Computed values

orthorhombic LuSe2 (space group Pma2)
functional: vdW-DF-cx
remark: doubtful: it includes the strain energy of another functional's geometry
ΔE_f: -1.58 eV atom⁻¹

orthorhombic GePd
functional: HSE06
bulk modulus K: 138 GPa

tetragonal Cl4Cs2I2Te (space group I4/m)
functional: PET-OMat-S (machine-learned potential)
elastic modulus C44: 2.10 GPa
isotropic Poisson ratio (VRH): 0.256
longitudinal sound velocity v_l (polycrystalline): 1.504 km/s
transverse sound velocity v_t of the polycrystalline aggregate: 0.862 km/s
elastic-constant Debye temperature T_D: 82.16 K

Cd3ZnS2Te2 (space group P3m1)
functional: Stillinger-Weber (force field)
elastic modulus C44: 26.71 GPa
isotropic Poisson ratio (VRH): 0.281
longitudinal sound velocity v_l (polycrystalline): 4.092 km/s
transverse sound velocity v_t of the polycrystalline aggregate: 2.258 km/s
elastic-constant Debye temperature T_D: 247.3 K

monoclinic Cl5HSi2 (space group P2_1/c)
functional: r²SCAN+D3(BJ)-ATM
hole conductivity effective mass (directional harmonic mean): 2.954 m_e

Zr2TiV6Mn3 (space group Immm), +1% uniaxial strain along [001]
functional: HSE06
calculated energy gap: 0.00 eV

CoAuAgIn (space group F-43m)
functional: LAK
remark: not the ground state
electronic density of states near the Fermi level (within about 0.2 eV): 0.331 states/eV per atom
average band velocity magnitude at E_F: 10.57 10⁵ m/s
spin polarisation of the electronic states near the Fermi level: -23.37 %
largest single-site spin moment (m_max): 1.981 μB

tetragonal Ca2Cd3Ga4Ni (space group P-4m2)
functional: rVV10
remark: doubtful: it includes the strain energy of another functional's geometry
ΔE_f: -0.21 eV atom⁻¹

monoclinic Hf3N8Si3 (space group C2)
functional: HSE06
volume per atom: 11.5 A^3/atom

MgCuSn2 (space group Cmcm)
functional: PBEsol
electronic density of states near the Fermi level (within about 0.2 eV): 0.393 states/eV per atom

orthorhombic Au2GeSe3 (space group Cmc2_1)
functional: rev-vdW-DF2
hole conductivity effective mass (directional harmonic mean): 0.821 m_e

cubic CdCu4In (space group F-43m)
functional: PET-OMat-S (machine-learned potential)
remark: without LO-TO splitting
highest optical phonon frequency at Γ: 287 cm⁻¹

PbCdSn2SeS3 (space group Cm)
functional: MGGAC
CBM effective mass: 0.28 m_e

tetragonal Cd2SSe3Zn2 (space group P-42_1m)
functional: r2SCAN
CBM effective mass: 0.12 m_e

monoclinic BiInS (space group C2/m)
functional: rev-vdW-DF2
ΔE_f: -0.36 eV atom⁻¹

tetragonal AuCuInNi (space group P4_2/mmc)
functional: r2SCAN
electronic density of states near the Fermi level (within about 0.4 eV): 0.408 states/eV per atom
ΔE relative to the F-43m configuration: -3.725 meV atom⁻¹

cubic BaPt4Y (space group F-43m)
functional: PBEsol
volume per atom: 19.3 A^3/atom

trigonal CaO6SnTe (space group P312), +3% uniaxial strain parallel to [1-100]
functional: mBJ
calculated minimum vertical band gap: 4.939 eV

trigonal I7Nb3Te (space group P3m1), +1.6% uniaxial strain parallel to [11-20]
functional: HSE06+D3(BJ)
calculated energy gap: 1.19 eV

rhombohedral Hf2Se6Ta (space group R-3)
functional: OFR2
electronic density of states near the Fermi level (within about 0.2 eV): 0.420 states/eV per atom

Sm4SbSe3 (space group I4/mmm), -1% biaxial strain in the (001) plane
functional: PET-OMat-S (machine-learned potential)
energy relative to the unstrained structure: 3.153 meV atom⁻¹
average of the two in-plane principal stresses (tension taken as positive): -1.906 GPa

trigonal Nb2S7SeW2 (space group P3m1)
functional: r²SCAN+D3(BJ)
volume per atom: 19.0 A^3/atom

rhombohedral Ge2O6SrZn (space group R-3)
functional: WC
volume per atom: 13.5 A^3/atom

orthorhombic CN3NbTi3 (space group Amm2)
functional: LAK
calculated energy gap: 0.00 eV